DFT results

Q: What does HSE06 give for MgAg₃In₃ (R3̄) (remark: doubtful: it includes the strain energy of another functional's geometry)?
A: The formation enthalpy is -0.10 eV per atom.

Task: estimate the HSE06 result for Au₄Cu₄In (I4/m) (remark: doubtful: it includes the strain energy of another functional's geometry).
Answer: formation enthalpy -0.06 eV per atom

Q: What does WC give for RhAl₈ (I4/mmm) (remark: doubtful: it includes the strain energy of another functional's geometry)?
A: The formation enthalpy is -0.23 eV per atom.

Q: What does WC give for LaPd4Sn2 (P42/mnm) (remark: doubtful: it includes the strain energy of another functional's geometry)?
A: The formation enthalpy is -0.64 eV per atom.

Q: What does r2SCAN+rVV10 give for Mg₆Si₂N (Fm3̄m) (remark: doubtful: it includes the strain energy of another functional's geometry)?
A: The formation enthalpy is -0.31 eV per atom.

Task: estimate the LDA result for Ti6Al2O (P-3m1) (remark: doubtful: it includes the strain energy of another functional's geometry).
Answer: formation enthalpy -0.96 eV per atom

Task: estimate the OFR2 result for Hf₂TiCu₃Ga₃ (Amm2) (remark: doubtful: it includes the strain energy of another functional's geometry).
Answer: formation enthalpy -0.38 eV per atom

Q: What does OFR2 give for Hf₅Te₈ (C2/m) (remark: doubtful: it includes the strain energy of another functional's geometry)?
A: The formation enthalpy is -0.87 eV per atom.

Task: estimate the r2SCAN+SOC result for SrZnGa (Imm2) (remark: doubtful: it includes the strain energy of another functional's geometry).
Answer: formation enthalpy -0.43 eV per atom

Task: estimate the MACE-MPA-0 (machine-learned potential) result for Ta₃MoN₄ (P2/m).
Answer: formation enthalpy -0.84 eV per atom

Q: What does PET-OMat-S (machine-learned potential) give for Ni5Si2 (Cccm)?
A: The formation enthalpy is -0.45 eV per atom.
Experimentally, Ni5Si2 (P321) has a formation enthalpy of -0.446 eV/atom (298 K).

Q: What does mBEEF give for VHfTaC₃ (I4mm) (remark: doubtful: it includes the strain energy of another functional's geometry)?
A: The formation enthalpy is -0.62 eV per atom.

Task: estimate the PET-OMat-S (machine-learned potential) result for Na2PtTe2 (Cmc21).
Answer: formation enthalpy -0.70 eV per atom

Task: estimate the PBEsol result for Y2Ni2Ga (Immm).
Answer: formation enthalpy -0.58 eV per atom

Q: What does optPBE-vdW give for Ba₃In₂O₄S₂ (I4/mmm) (remark: doubtful: it includes the strain energy of another functional's geometry)?
A: The formation enthalpy is -2.13 eV per atom.

Task: estimate the r2SCAN result for Al₃In₂NAs₃Sb (Cm).
Answer: formation enthalpy -0.39 eV per atom

Q: What does r2SCAN give for YbAu₃ (Pmmn) (remark: doubtful)?
A: The formation enthalpy is -0.68 eV per atom.

Task: estimate the r2SCAN result for AgIn4AlTe8 (P-42m).
Answer: formation enthalpy -0.45 eV per atom

Task: estimate the MACE-MPA-0 (machine-learned potential) result for NaCuC₂ (P4/mmm).
Answer: formation enthalpy 0.26 eV per atom

Task: estimate the HSE06 result for Sc6Zn4CdSi (Cmmm).
Answer: formation enthalpy -0.44 eV per atom

Task: estimate the MS-B86bl result for a two-dimensional (2D) nanosheet of Cr₂Se₂ClI (Pmm2) (1 layer) (remark: doubtful: it includes the strain energy of another functional's geometry).
Answer: formation enthalpy -0.74 eV per atom

Q: What does SevenNet-l3i5+D3(BJ) (machine-learned potential) give for RbLiSnCl₆ (P312)?
A: The formation enthalpy is -1.54 eV per atom.

Task: estimate the r2SCAN result for Ga₈P₄AsNSb₂ (Cm).
Answer: formation enthalpy -0.27 eV per atom

Q: What does r2SCAN+D3(BJ) give for Hf₃Zr₂S₈Te₂ (Cm)?
A: The formation enthalpy is -1.70 eV per atom.